Relaxed structures from a DFT study of a regular Si atom (as a self-trapping site) near the interface of SiO2 on Si3N4

They can include metastable forms and reference structures, such as a clean host or a free molecule. Learned potentials proposed many of the starting structures, and made any amorphous part.

A periodic cell (H11N81O75Si97, charge +1, net moment 1 μB), relaxed in r2SCAN:
264
Lattice="11.3 0 0 0 11.3 0 0.0291 0.0511 25.4063" pbc="T T T"
O 6.286 10.162 0.1
Si 6.846 8.639 0.212
N 1.776 6.5 0.306
Si 3.189 9.76 0.273
O 10.461 10.608 0.325
O 8.981 5.908 0.362
N 10.697 7.893 0.406
Si 9.623 2.27 0.663
O 4.944 5.959 0.769
N 4.16 8.396 0.785
N 1.647 9.299 0.844
O 11.06 2.99 0.928
Si 1.125 2.051 1.045
Si 6.08 4.843 1.047
N 3.755 11.178 1.05
N 8.265 3.102 1.211
Si 5.489 10.935 1.236
Si 3.452 3.857 1.291
Si 9.988 6.648 1.386
N 6.24 1.065 1.571
O 2.531 2.569 1.662
N 5.061 3.544 1.689
N 6.602 7.991 1.806
N 9.253 0.902 1.855
Si 1.516 6.166 1.926
Si 10.602 11.144 1.875
Si 7.748 1.615 2.029
N 11.195 5.554 1.975
N 0.639 0.922 2.21
N 2.701 4.996 2.307
Si 5.005 8.443 2.343
N 7.075 5.314 2.396
Si 1.29 9.216 2.54
Si 5.499 2.188 2.678
Si 8.005 3.918 2.704
N 5.188 10.084 2.764
Si 3.747 11.052 2.837
Si 7.37 6.955 2.927
N 9.125 7.138 2.884
H 10.262 9.073 2.926
N 10.975 9.795 2.862
N 1.48 7.573 3.05
N 7.058 2.578 3.361
Si 10.952 4.659 3.414
H 3.606 6.918 3.45
N 2.369 10.221 3.47
N 4.297 1.29 3.596
N 9.443 3.911 3.633
N 0.85 3.469 3.718
N 4.381 7.522 3.674
Si 0.667 1.741 3.81
Si 2.364 4.268 3.812
H 9.662 1.379 3.985
N 10.499 1.262 4.533
Si 9.649 6.791 4.527
N 11.143 6.049 4.615
N 6.801 7.391 4.573
N 2.404 5.687 4.714
Si 1.327 6.933 4.686
N 1.945 1.19 4.867
N 3.433 3.544 4.947
Si 1.916 10.779 5.037
Si 3.521 1.883 5.059
Si 5.214 7.243 5.147
H 7.402 2.453 5.158
N 8.482 5.615 5.173
Si 8.988 4.034 5.317
N 9.235 7.89 5.814
N 0.413 10.45 5.79
N 8.016 2.762 5.927
Si 3.302 4.986 5.923
Si 7.776 6.904 5.922
Si 10.496 0.392 5.971
N 4.839 5.697 6.023
N 1.806 7.685 6.215
N 3.065 10.152 6.194
H 10.899 4.936 6.297
N 10.302 4.125 6.361
H 5.546 10.68 6.38
N 9.108 10.836 6.479
N 4.15 1.528 6.649
N 5.019 8.3 6.565
Si 3.306 8.522 6.837
Si 9.321 9.145 6.932
Si 4.281 11.129 6.941
N 10.959 1.531 7.212
N 2.229 5.106 7.324
Si 0.905 9.954 7.342
Si 5.77 5.296 7.424
N 6.978 6.598 7.394
Si 7.394 2.502 7.512
Si 10.327 3.069 7.6
N 5.989 3.546 7.617
Si 1.783 6.739 7.739
N 7.673 9.232 7.707
Si 6.306 8.183 7.845
Si 7.997 10.948 7.807
N 6.763 0.874 7.91
N 10.753 9.217 7.999
Si 4.603 2.537 8.053
N 1.584 0.049 8.195
N 3.139 7.606 8.338
N 8.873 2.691 8.452
Si 0.602 1.324 8.577
Si 1.971 4.128 8.68
N 4.198 10.82 8.678
N 3.111 2.945 8.829
N 0.284 3.529 8.752
N 4.897 5.52 8.87
N 0.506 6.831 8.963
Si 5.638 0.373 9.225
N 8.87 11.219 9.253
Si 0.215 8.514 9.361
Si 4.314 7.006 9.471
N 5.601 8.18 9.46
Si 2.596 10.872 9.484
H 5.357 4.997 9.611
Si 9.337 1.533 9.655
N 5.041 1.862 9.672
N 10.826 4.223 9.831
N 11.049 1.244 10.044
N 1.711 9.451 9.952
N 1.975 4.953 10.171
Si 0.421 5.658 10.292
N 6.446 10.681 10.316
Si 3.527 2.257 10.426
H 10.747 3.593 10.63
N 2.375 0.94 10.687
Si 8.024 11.213 10.73
Si 5.863 9.154 10.86
N 10.907 8.593 10.954
N 8.408 1.632 11.06
N 4.004 6.516 11.103
H 8.842 6.887 11.088
Si 3.109 5.034 11.415
Si 0.627 0.796 11.455
Si 1.172 9.143 11.537
N 3.724 3.425 11.725
Si 9.996 7.423 11.822
N 11.237 6.154 11.888
O 7.061 8.753 11.92
N 4.477 9.201 11.948
N 0.928 10.618 12.337
N 8.705 10.767 12.26
Si 3.815 7.654 12.372
N 2.07 7.96 12.444
Si 9.08 1.172 12.556
N 10.79 1.585 12.642
O 2.34 5.378 12.82
O 5.586 4.733 12.964
Si 1.226 6.545 12.992
Si 7.443 9.925 13.031
N 6.105 11.066 13.076
Si 4.554 3.498 13.304
N 9.634 8.089 13.354
Si 4.618 10.261 13.363
H 10.225 8.892 13.548
O 3.253 11.129 13.56
O 5.456 2.231 13.663
O 8.077 1.619 13.765
N 4.68 7.062 13.801
Si 6.016 5.949 13.949
O 7.467 6.725 13.901
Si 1.7 10.716 13.861
Si 6.54 1.126 14.033
Si 0.135 1.877 14.185
O 1.25 3.035 14.182
O 0.884 6.815 14.56
Si 8.421 7.905 14.552
O 0.887 0.523 14.672
O 3.626 3.707 14.658
O 1.542 9.375 14.71
N 7.579 9.411 14.668
N 4.852 9.55 14.939
O 10.299 2.237 15.247
Si 4.536 7.918 15.296
Si 2.265 3.256 15.449
O 6.204 5.147 15.354
O 6.42 0.5 15.534
Si 1.553 7.974 15.507
Si 6.304 10.16 15.679
O 3.075 7.606 15.894
O 9.109 7.736 15.997
O 2.424 1.834 16.263
O 5.673 7.401 16.356
O 1.523 4.328 16.466
Si 6.338 5.956 16.748
Si 10.248 1.996 16.845
O 10.498 5.753 16.836
O 0.806 8.199 16.907
O 8.741 1.562 17.147
O 0.073 0.934 17.283
Si 9.306 6.755 17.268
O 6.166 9.92 17.282
Si 1.68 0.866 17.396
Si 0.221 4.649 17.433
O 7.83 6.063 17.373
O 1.961 10.544 17.485
O 10.606 3.342 17.631
O 5.442 5.137 17.77
Si 1.204 9.231 18.114
O 4.655 2.784 18.366
Si 7.955 1.789 18.534
O 7.251 3.248 18.57
Si 5.825 10.76 18.638
O 6.825 0.694 18.7
Si 5.775 3.898 18.741
O 9.676 7.48 18.682
O 11.077 9.692 18.731
O 4.367 0.151 18.757
O 2.243 1.549 18.756
O 0.622 5.136 18.905
Si 3.814 1.631 19.139
O 2.083 8.383 19.202
Si 9.968 8.834 19.549
O 9.041 1.504 19.688
O 8.546 9.565 19.762
O 6.017 9.841 19.961
O 5.72 4.588 20.194
O 3.83 6.545 20.209
Si 0.74 4.978 20.511
Si 2.506 7.46 20.487
O 3.925 2.105 20.679
O 1.834 3.804 20.724
Si 7.369 9.843 20.859
O 1.317 6.439 20.966
Si 4.828 5.597 21.089
O 10.596 8.748 21.055
Si 8.96 1.002 21.223
O 10.643 4.554 21.28
Si 3.127 3.236 21.514
O 7.667 11.329 21.488
O 10.241 0.083 21.576
O 2.894 8.464 21.71
O 8.935 2.42 22.013
O 3.976 4.539 21.985
O 5.793 6.525 21.969
O 7.277 8.714 22.015
Si 10.835 9.981 22.113
O 1.116 10.286 22.329
Si 10.02 3.556 22.443
O 2.643 2.45 22.816
Si 6.804 7.404 22.862
Si 2.179 9.226 22.93
O 11.256 2.672 22.977
O 8.092 6.501 23.273
O 10.12 9.507 23.482
Si 1.376 2.936 23.659
O 9.311 4.323 23.693
O 1.412 4.622 23.72
O 1.251 8.174 23.756
O 3.645 6.566 23.964
O 3.205 9.851 24.033
Si 8.315 5.371 24.423
N 6.086 7.795 24.371
Si 2.507 5.52 24.534
H 9.565 1.775 24.719
O 1.463 1.885 24.897
O 6.883 4.804 24.994
O 3.323 4.257 25.15
Si 4.665 7.194 25.096
Si 9.933 9.292 25.063
Si 1.049 8.016 25.345
O 8.419 8.891 25.327

A periodic cell (H11N81O75Si97, charge +2), relaxed in r2SCAN:
264
Lattice="11.3 0 0 0 11.3 0 0.0291 0.0511 25.4063" pbc="T T T"
O 6.304 10.159 0.093
Si 6.869 8.635 0.197
N 1.797 6.496 0.301
Si 3.21 9.761 0.266
O 10.493 10.601 0.331
O 8.991 5.91 0.361
N 10.721 7.894 0.408
Si 9.646 2.266 0.656
O 4.96 5.959 0.772
N 4.181 8.396 0.774
O 11.082 2.978 0.942
N 1.675 9.293 0.852
Si 1.151 2.043 1.042
Si 6.097 4.844 1.046
N 3.774 11.174 1.062
N 8.29 3.096 1.215
Si 5.514 10.929 1.232
Si 3.474 3.853 1.286
Si 10.006 6.648 1.374
N 6.261 1.058 1.579
O 2.551 2.567 1.672
N 5.08 3.541 1.696
N 6.623 7.986 1.795
N 9.277 0.897 1.856
Si 1.532 6.157 1.916
Si 10.625 11.139 1.876
Si 7.772 1.609 2.028
N 11.209 5.55 1.972
N 0.668 0.914 2.218
N 2.723 4.996 2.303
Si 5.027 8.434 2.325
N 7.091 5.312 2.4
Si 1.316 9.194 2.537
Si 5.523 2.186 2.679
Si 8.022 3.916 2.7
N 5.215 10.071 2.764
Si 3.784 11.044 2.84
Si 7.391 6.956 2.914
N 9.145 7.141 2.878
H 10.301 9.075 2.943
N 11.013 9.798 2.878
N 1.493 7.56 3.056
N 7.081 2.574 3.365
Si 10.965 4.658 3.408
H 3.638 6.884 3.418
N 2.421 10.181 3.504
N 4.322 1.279 3.61
N 9.455 3.919 3.642
N 0.868 3.474 3.722
N 4.396 7.506 3.654
Si 0.673 1.756 3.795
Si 2.385 4.267 3.8
H 9.662 1.504 3.952
N 10.48 1.327 4.511
Si 9.664 6.788 4.512
N 11.152 6.035 4.618
N 6.818 7.408 4.568
N 2.418 5.68 4.715
Si 1.332 6.916 4.685
N 1.956 1.185 4.859
N 3.454 3.538 4.939
Si 1.851 10.785 4.982
Si 3.532 1.881 5.054
H 7.434 2.45 5.134
Si 5.23 7.231 5.12
N 8.486 5.63 5.167
Si 8.99 4.052 5.321
N 0.347 10.541 5.734
N 9.269 7.897 5.807
Si 10.432 0.47 5.947
N 8.026 2.763 5.924
Si 3.308 4.972 5.919
Si 7.793 6.924 5.917
N 4.838 5.701 6.023
N 1.794 7.654 6.235
H 10.899 4.954 6.307
H 5.209 10.63 6.255
N 10.277 4.166 6.401
N 5.018 8.31 6.536
N 2.741 10.073 6.474
N 9.1 10.852 6.483
N 4.063 1.53 6.688
Si 3.327 8.404 6.842
Si 9.385 9.169 6.895
Si 4.091 11.145 7.035
N 10.931 1.554 7.218
N 2.223 5.077 7.32
Si 0.965 10.186 7.255
Si 5.773 5.288 7.415
N 6.98 6.596 7.382
Si 7.371 2.481 7.493
Si 10.284 3.086 7.613
N 5.967 3.527 7.595
Si 1.757 6.699 7.742
N 7.723 9.206 7.709
Si 7.99 10.931 7.816
N 6.73 0.836 7.873
Si 6.333 8.175 7.851
N 10.948 9.259 7.918
Si 4.583 2.541 8.074
N 1.569 0.159 8.252
N 3.117 7.573 8.348
N 8.834 2.689 8.461
Si 0.549 1.423 8.618
Si 1.982 4.126 8.691
N 4.157 10.834 8.737
N 0.298 3.471 8.761
N 3.106 2.943 8.866
N 4.907 5.512 8.866
N 0.474 6.825 8.951
Si 5.629 0.374 9.228
Si 0.236 8.523 9.349
N 8.858 11.217 9.258
N 5.595 8.18 9.447
Si 4.319 6.991 9.479
Si 2.567 10.925 9.547
H 5.363 4.987 9.608
Si 9.299 1.538 9.675
N 5.043 1.866 9.684
N 10.836 4.181 9.842
N 1.71 9.463 9.914
N 11.01 1.255 10.073
N 1.969 4.971 10.164
Si 0.404 5.651 10.291
N 6.437 10.67 10.302
Si 3.531 2.267 10.461
N 2.353 0.97 10.73
H 10.773 3.562 10.652
Si 8.009 11.203 10.743
N 10.899 8.604 10.921
Si 5.851 9.152 10.863
N 8.371 1.625 11.073
N 4.005 6.511 11.104
H 8.829 6.908 11.054
Si 3.1 5.038 11.424
Si 0.588 0.808 11.486
Si 1.165 9.147 11.519
N 3.718 3.437 11.738
Si 9.978 7.438 11.801
N 11.215 6.163 11.872
O 7.051 8.753 11.914
N 4.462 9.202 11.939
N 0.919 10.615 12.323
N 8.694 10.763 12.267
Si 3.809 7.653 12.373
N 2.055 7.956 12.412
Si 9.054 1.171 12.572
N 10.763 1.588 12.659
O 2.315 5.382 12.814
O 5.582 4.733 12.965
Si 1.204 6.552 12.984
Si 7.43 9.919 13.039
N 6.095 11.064 13.071
Si 4.55 3.505 13.324
N 9.62 8.102 13.332
Si 4.608 10.259 13.367
H 10.212 8.904 13.53
O 3.242 11.128 13.547
O 5.438 2.225 13.664
O 8.058 1.617 13.779
N 4.671 7.062 13.794
Si 6.015 5.952 13.948
O 7.464 6.727 13.884
Si 1.693 10.712 13.857
Si 6.521 1.12 14.043
Si 0.123 1.878 14.203
O 1.248 3.026 14.179
O 0.863 6.825 14.547
Si 8.418 7.901 14.546
O 0.868 0.512 14.662
O 3.616 3.719 14.665
O 1.544 9.364 14.691
N 7.567 9.403 14.67
N 4.84 9.545 14.937
O 10.293 2.244 15.262
O 6.205 5.151 15.35
Si 4.523 7.912 15.296
O 6.4 0.489 15.537
Si 2.256 3.253 15.456
Si 1.541 7.971 15.506
Si 6.291 10.149 15.69
O 3.061 7.591 15.883
O 9.123 7.725 15.979
O 2.419 1.824 16.255
O 5.663 7.399 16.349
O 1.51 4.32 16.468
Si 6.335 5.956 16.749
O 10.494 5.746 16.84
Si 10.244 1.992 16.861
O 0.798 8.204 16.903
O 8.739 1.548 17.152
O 0.074 0.93 17.282
Si 9.307 6.755 17.265
O 6.155 9.909 17.289
Si 1.681 0.862 17.4
Si 0.214 4.643 17.445
O 7.825 6.075 17.368
O 1.964 10.541 17.478
O 10.6 3.336 17.65
O 5.439 5.132 17.764
Si 1.206 9.231 18.114
O 4.653 2.778 18.356
Si 7.949 1.783 18.537
O 7.249 3.243 18.561
Si 5.82 10.753 18.647
O 6.821 0.686 18.702
Si 5.772 3.892 18.735
O 9.677 7.488 18.673
O 11.082 9.698 18.732
O 4.362 0.143 18.762
O 2.244 1.549 18.754
O 0.624 5.136 18.912
Si 3.816 1.627 19.137
O 2.086 8.379 19.198
Si 9.971 8.838 19.546
O 9.035 1.507 19.693
O 8.55 9.571 19.759
O 6.019 9.835 19.97
O 5.719 4.581 20.188
O 3.838 6.546 20.207
Si 0.748 4.979 20.517
Si 2.514 7.459 20.484
O 3.934 2.105 20.675
O 1.84 3.802 20.73
Si 7.376 9.843 20.86
O 1.328 6.439 20.971
Si 4.835 5.594 21.084
O 10.601 8.749 21.052
Si 8.962 1.002 21.226
O 10.654 4.552 21.292
Si 3.139 3.235 21.511
O 7.672 11.326 21.495
O 10.247 0.086 21.575
O 2.906 8.467 21.705
O 8.944 2.417 22.023
O 3.983 4.54 21.988
O 5.806 6.518 21.965
O 7.295 8.708 22.013
Si 10.845 9.985 22.104
O 1.126 10.29 22.325
Si 10.033 3.549 22.446
O 2.659 2.446 22.815
Si 6.822 7.395 22.849
Si 2.194 9.235 22.92
O 11.267 2.663 22.985
O 8.108 6.491 23.268
O 10.139 9.509 23.481
Si 1.391 2.927 23.654
O 9.331 4.312 23.707
O 1.426 4.613 23.727
O 1.273 8.181 23.757
O 3.663 6.561 23.96
O 3.216 9.862 24.031
Si 8.331 5.366 24.418
N 6.108 7.788 24.365
Si 2.527 5.512 24.525
H 9.589 1.768 24.715
O 1.487 1.878 24.899
O 6.901 4.798 24.999
O 3.347 4.252 25.148
Si 4.686 7.189 25.086
Si 9.956 9.292 25.057
Si 1.072 8.013 25.34
O 8.444 8.894 25.335

A periodic cell (H11N81O75Si97, charge -2), relaxed in HSE06:
264
Lattice="11.3 0 0 0 11.3 0 0.0291 0.0511 25.4063" pbc="T T T"
O 6.328 10.147 0.124
Si 6.885 8.625 0.239
N 1.817 6.483 0.345
Si 3.239 9.736 0.297
O 10.506 10.592 0.326
O 9.023 5.921 0.36
N 10.741 7.872 0.431
Si 9.661 2.265 0.701
O 5.015 5.928 0.791
N 4.216 8.377 0.806
O 11.112 2.963 0.934
N 1.699 9.277 0.865
Si 1.175 2.032 1.063
Si 6.149 4.809 1.091
N 3.808 11.153 1.063
N 8.331 3.114 1.29
Si 3.504 3.841 1.319
Si 5.538 10.921 1.268
Si 10.033 6.623 1.416
N 6.3 1.05 1.596
O 2.587 2.546 1.658
N 5.114 3.522 1.712
N 9.29 0.886 1.829
N 6.652 7.968 1.822
Si 10.644 11.139 1.888
N 11.23 5.517 1.995
Si 1.549 6.147 1.97
Si 7.801 1.614 2.072
N 0.697 0.893 2.209
N 2.734 4.968 2.319
N 7.138 5.293 2.427
Si 5.061 8.428 2.375
Si 1.335 9.205 2.57
Si 5.545 2.164 2.708
Si 8.066 3.906 2.81
N 11.011 9.777 2.842
N 5.234 10.071 2.778
N 9.179 7.116 2.893
Si 3.782 11.035 2.867
Si 7.425 6.934 2.959
H 10.3 9.066 2.963
N 1.506 7.555 3.069
N 7.098 2.557 3.397
Si 11.012 4.625 3.456
H 3.649 6.915 3.487
N 2.412 10.201 3.483
N 4.335 1.276 3.596
N 0.907 3.428 3.72
N 9.524 3.856 3.73
N 4.443 7.503 3.686
Si 0.737 1.697 3.838
Si 2.41 4.245 3.838
H 9.762 1.873 4.16
N 10.507 1.27 4.466
Si 9.69 6.717 4.536
N 11.199 6.001 4.625
N 6.862 7.39 4.57
N 2.453 5.673 4.708
Si 1.383 6.925 4.728
N 2.007 1.147 4.871
N 3.473 3.534 4.959
Si 3.566 1.871 5.086
N 8.468 5.557 5.102
Si 1.938 10.723 5.096
H 7.479 2.442 5.203
Si 5.281 7.222 5.167
Si 9.074 4.025 5.464
N 0.388 10.418 5.679
Si 10.351 0.309 5.826
N 9.309 7.776 5.835
N 8.142 2.689 5.94
Si 3.348 4.993 5.947
Si 7.825 6.86 5.92
N 4.905 5.677 5.997
H 5.629 10.719 6.109
N 1.903 7.692 6.202
N 3.132 10.135 6.184
N 8.993 10.66 6.278
H 10.885 5.009 6.402
N 5.113 8.294 6.543
N 4.256 1.528 6.615
N 10.215 4.297 6.655
Si 3.4 8.533 6.801
Si 4.418 11.108 6.833
Si 9.367 9.072 6.907
N 2.323 5.143 7.344
N 10.796 0.825 7.361
Si 5.843 5.262 7.407
N 7.035 6.561 7.379
Si 0.428 10.633 7.405
Si 7.533 2.46 7.536
N 6.131 3.546 7.557
Si 1.876 6.766 7.731
N 7.754 9.145 7.734
N 6.868 0.828 7.826
Si 8.065 10.884 7.76
Si 6.37 8.144 7.859
N 10.829 9.258 7.93
Si 4.746 2.55 8.028
N 1.688 0.185 8.185
N 0.65 3.111 8.23
Si 10.315 3.737 8.241
N 3.22 7.658 8.297
Si 0.568 1.452 8.533
N 8.972 2.68 8.504
N 4.365 10.744 8.513
Si 2.013 4.015 8.61
N 3.346 3.068 8.848
N 4.959 5.523 8.825
N 0.619 6.928 8.901
Si 5.714 0.345 9.144
N 8.912 11.15 9.222
Si 0.322 8.59 9.294
Si 4.34 6.986 9.43
Si 2.752 10.905 9.402
N 5.649 8.122 9.458
N 5.265 1.887 9.577
N 10.254 4.842 9.55
H 5.277 4.92 9.573
Si 9.439 1.459 9.66
N 1.767 9.496 9.851
N 11.098 1.344 10.065
N 1.743 4.826 10.11
H 9.452 4.728 10.15
Si 0.277 5.724 10.163
N 6.455 10.633 10.269
Si 3.721 2.196 10.364
N 2.926 0.758 10.583
Si 8.023 11.177 10.679
N 10.919 8.69 10.845
Si 5.838 9.142 10.832
N 8.337 1.575 10.963
N 3.874 6.472 11.007
H 8.811 7.054 10.972
Si 2.942 4.98 11.308
Si 1.153 9.319 11.456
N 3.719 3.458 11.644
Si 0.65 1.301 11.67
Si 9.984 7.552 11.707
N 11.17 6.253 11.786
O 6.991 8.733 11.932
N 4.434 9.15 11.891
Si 3.724 7.622 12.281
N 0.837 10.737 12.273
N 8.577 10.788 12.271
N 2.021 8.038 12.392
Si 8.858 1.217 12.545
N 10.439 1.682 12.735
O 2.231 5.422 12.722
Si 1.148 6.626 12.883
O 5.576 4.669 12.985
Si 7.33 9.943 13.001
N 5.97 11.042 13.047
Si 4.42 3.515 13.249
N 9.577 8.169 13.263
Si 4.496 10.221 13.296
H 10.105 9.021 13.434
O 3.174 11.09 13.578
O 7.787 1.703 13.688
O 5.174 2.176 13.687
N 4.626 7.018 13.732
Si 1.574 10.814 13.769
Si 5.975 5.932 13.905
O 7.426 6.719 13.866
Si 6.318 1.119 13.99
Si 11.297 1.954 14.126
O 0.985 3.224 14.33
O 0.783 6.885 14.463
Si 8.378 7.93 14.458
O 0.832 0.64 14.647
O 3.472 3.787 14.597
N 7.5 9.409 14.641
O 1.376 9.482 14.686
N 4.778 9.508 14.887
Si 4.445 7.887 15.208
O 10.18 2.198 15.287
O 6.178 5.172 15.34
Si 2.142 3.341 15.437
Si 1.451 8.054 15.391
O 6.275 0.482 15.501
Si 6.207 10.141 15.616
O 2.964 7.63 15.767
O 9.082 7.73 15.908
O 2.365 1.92 16.262
O 5.525 7.386 16.348
O 1.514 4.406 16.558
Si 6.272 5.988 16.715
Si 10.222 1.991 16.851
O 10.421 5.762 16.86
O 0.784 8.228 16.862
O 8.738 1.522 17.229
Si 9.244 6.802 17.211
O 6.119 9.926 17.249
O 0.053 0.952 17.335
Si 1.658 0.9 17.351
Si 0.163 4.67 17.441
O 7.753 6.156 17.362
O 1.951 10.574 17.468
O 10.575 3.348 17.64
O 5.441 5.117 17.756
Si 1.201 9.245 18.057
O 4.673 2.771 18.38
Si 7.945 1.771 18.584
O 7.252 3.235 18.622
O 9.616 7.544 18.628
Si 5.818 10.742 18.613
O 6.817 0.674 18.744
O 2.252 1.541 18.731
Si 5.779 3.899 18.734
O 11.091 9.699 18.731
O 4.369 0.139 18.783
O 0.523 5.158 18.934
Si 3.809 1.622 19.123
O 2.072 8.393 19.175
Si 9.964 8.857 19.523
O 9.006 1.506 19.766
O 8.56 9.607 19.784
O 6.026 9.819 19.943
O 5.717 4.613 20.18
O 3.83 6.576 20.208
Si 0.715 4.99 20.514
Si 2.492 7.48 20.461
O 3.898 2.11 20.665
O 1.813 3.818 20.719
Si 7.361 9.838 20.859
O 1.319 6.447 20.953
O 10.587 8.746 21.039
Si 4.824 5.614 21.073
Si 8.946 0.981 21.284
O 10.641 4.552 21.321
Si 3.111 3.247 21.491
O 7.648 11.308 21.537
O 10.223 0.056 21.635
O 2.875 8.47 21.702
O 3.966 4.549 21.951
O 5.789 6.521 21.978
O 7.273 8.69 22.002
O 8.957 2.393 22.087
Si 10.831 9.946 22.131
O 1.109 10.255 22.36
Si 10.041 3.545 22.48
O 2.655 2.467 22.806
Si 6.813 7.388 22.87
O 11.291 2.684 23.007
Si 2.189 9.208 22.954
O 8.092 6.469 23.269
O 10.144 9.446 23.5
Si 1.413 2.944 23.687
O 9.339 4.327 23.713
O 1.458 4.621 23.761
O 1.288 8.146 23.789
O 3.691 6.549 24.009
O 3.226 9.829 24.048
Si 8.343 5.368 24.446
N 6.126 7.782 24.388
Si 2.554 5.509 24.585
H 9.567 1.828 24.737
O 1.516 1.885 24.907
O 6.935 4.771 25.024
Si 4.72 7.169 25.137
Si 9.976 9.268 25.093
O 3.376 4.242 25.174
O 8.458 8.88 25.345
Si 1.095 7.998 25.383
